First-principles data

GGA-PBEsol predicts that trigonal Ti₆Sc₂N in P-3m1 has a lowest q = 0 optical phonon frequency ν_opt (minus sign if imaginary) of 119.3 cm⁻¹.
GGA-PBEsol predicts that orthorhombic Sc₂TaFe in Imm2 has a lowest q = 0 optical phonon frequency ν_opt (minus sign if imaginary) of 113.3 cm⁻¹.
HSE06+D3 gives C6H3I3 in P212121 (at 6 GPa) a lowest q = 0 optical phonon frequency ν_opt (minus sign if imaginary) of 36.14 cm⁻¹.
r2SCAN meta-GGA predicts that orthorhombic Si₂GeSn in Pmm2 (+1.5% biaxial strain in the (001) plane) has a lowest q = 0 optical phonon frequency ν_opt (minus sign if imaginary) of 84.37 cm⁻¹.
HSE06 hybrid DFT gives Ca2YSe3 in P-3m1 a lowest q = 0 optical phonon frequency ν_opt (minus sign if imaginary) of 93.04 cm⁻¹.
GGA-PBEsol predicts that cubic silica (SiO₂) in Ia-3d (+0.75% biaxial strain in the (111) plane) has a lowest q = 0 optical phonon frequency ν_opt (minus sign if imaginary) of 25.45 cm⁻¹, an average ε∞ of 2.052, a directionally averaged long-wavelength refractive index of 1.432 and a birefringence Δn (ne − no) of -0.004. Measurements on unstrained SiO2 (amorphous, fused quartz) find a refractive index of 1.46 (visible). Measurements on unstrained SiO2 (phase not stated) find an electronic permittivity of 2.37. Measurements on unstrained SiO2 (quartz (amethyst), P3121) find a size of the birefringence of 0.009 (single crystal).
HSE06 hybrid DFT predicts that V4Si2CN in P-3m1 has a lowest q = 0 optical phonon frequency ν_opt (minus sign if imaginary) of 143.1 cm⁻¹.
PET-OMAD-S (machine-learned potential) gives monoclinic Cu₂MgSnS₂Se₂ in C2 a lowest q = 0 optical phonon frequency ν_opt (minus sign if imaginary) of 56.78 cm⁻¹.
Stillinger-Weber (force field) predicts that rhombohedral CdHg₂Zn₂Se₅ in R3m has a lowest q = 0 optical phonon frequency ν_opt (minus sign if imaginary) of 30.65 cm⁻¹.
MACE-MPA-0 (machine-learned potential) gives trigonal Pd₅Ni₂Si₂Ge₂ in P3m1 a lowest q = 0 optical phonon frequency ν_opt (minus sign if imaginary) of 29.30 cm⁻¹.
MACE-MPA-0 (machine-learned potential) predicts that tetragonal Pd₅PbGe in P4/mmm has a lowest q = 0 optical phonon frequency ν_opt (minus sign if imaginary) of 67.46 cm⁻¹.
SevenNet-0+D3(BJ) (machine-learned potential) gives Sr2NiSeO6 in I4/m (remark: not the ground state) a lowest q = 0 optical phonon frequency ν_opt (minus sign if imaginary) of 34.59 cm⁻¹.
r²SCAN+D3(BJ) predicts that tetragonal carbon dioxide (CO₂) in P4₂/mnm has a lowest q = 0 optical phonon frequency ν_opt (minus sign if imaginary) of 102.9 cm⁻¹.
MACE-MPA-0 (machine-learned potential) gives trigonal Ca₃Sc₃Ge₂TaO₁₄ in P321 a lowest q = 0 optical phonon frequency ν_opt (minus sign if imaginary) of -71.47 cm⁻¹.
PET-OMat-S (machine-learned potential) gives tetragonal TaMn₄Al₃ in P4/mmm a lowest q = 0 optical phonon frequency ν_opt (minus sign if imaginary) of 93.89 cm⁻¹.
GFN1-xTB (tight binding) gives tetragonal Ge₇Si in P-4m2 (-1% uniaxial strain along [100]) a lowest q = 0 optical phonon frequency ν_opt (minus sign if imaginary) of 53.10 cm⁻¹.
vdW-DF-cx predicts that CaSnTe2 in P4/mmm has a lowest q = 0 optical phonon frequency ν_opt (minus sign if imaginary) of 21.93 cm⁻¹.
vdW-DF2 gives tetragonal LaPt₂Zn₂ in I4/mmm a lowest q = 0 optical phonon frequency ν_opt (minus sign if imaginary) of 65.42 cm⁻¹.
PET-OMat-S (machine-learned potential) predicts that rhombohedral Be₂Hg₃Se₂Te₃ in R3m has a lowest q = 0 optical phonon frequency ν_opt (minus sign if imaginary) of 18.59 cm⁻¹.
PET-MAD-S 1.6 (machine-learned potential) gives tetragonal CuAl₂AsSe₂ in I-4m2 a lowest q = 0 optical phonon frequency ν_opt (minus sign if imaginary) of 66.82 cm⁻¹.
GGA-PBEsol gives monoclinic Cs₂CaCd₂S₄ in C2/m a lowest q = 0 optical phonon frequency ν_opt (minus sign if imaginary) of 41.46 cm⁻¹.
rVV10 predicts that monoclinic C₂₆H₂₈N₄O₂ in P2₁/c (at 1 GPa) has a lowest q = 0 optical phonon frequency ν_opt (minus sign if imaginary) of 29.95 cm⁻¹.
MACE-MPA-0 (machine-learned potential) gives rhombohedral CdHfF₆ in R-3 a lowest q = 0 optical phonon frequency ν_opt (minus sign if imaginary) of 78.27 cm⁻¹.
PET-OMat-S (machine-learned potential) gives trigonal Be₃Hg₅S₇Se in P3m1 a lowest q = 0 optical phonon frequency ν_opt (minus sign if imaginary) of 12.97 cm⁻¹.
GGA-PBEsol gives cubic ZrCu₄Zn in F-43m a lowest q = 0 optical phonon frequency ν_opt (minus sign if imaginary) of 99.40 cm⁻¹.
EAM (force field) gives monoclinic Fe₃Co₃Pt₂Ni₂ in Pm (remark: doubtful: it relaxed to a cell whose proportions differ from the given one's by over 8%) a lowest q = 0 optical phonon frequency ν_opt (minus sign if imaginary) of 84.97 cm⁻¹.
r2SCAN meta-GGA predicts that tetragonal cesium superoxide in I4/mmm (+2.4% biaxial strain in the (001) plane) has a lowest q = 0 optical phonon frequency ν_opt (minus sign if imaginary) of 113.5 cm⁻¹.
MACE-MPA-0 (machine-learned potential) predicts that KIrS2 in R-3m has a lowest q = 0 optical phonon frequency ν_opt (minus sign if imaginary) of 99.77 cm⁻¹.
SevenNet-0 (machine-learned potential) predicts that trigonal Ga₅AlN₃As₃ in P3m1 has a lowest q = 0 optical phonon frequency ν_opt (minus sign if imaginary) of 32.34 cm⁻¹.
PET-OMat-S (machine-learned potential) predicts that TiNbCo5Al in Pmm2 has a lowest q = 0 optical phonon frequency ν_opt (minus sign if imaginary) of 134.6 cm⁻¹.
SevenNet-0+D3(BJ) (machine-learned potential) predicts that RbAgSiH6 in P312 has a lowest q = 0 optical phonon frequency ν_opt (minus sign if imaginary) of -110.2 cm⁻¹.
MACE-MPA-0 (machine-learned potential) predicts that MnFe3Ni8 in Fmmm has a lowest q = 0 optical phonon frequency ν_opt (minus sign if imaginary) of 102.7 cm⁻¹.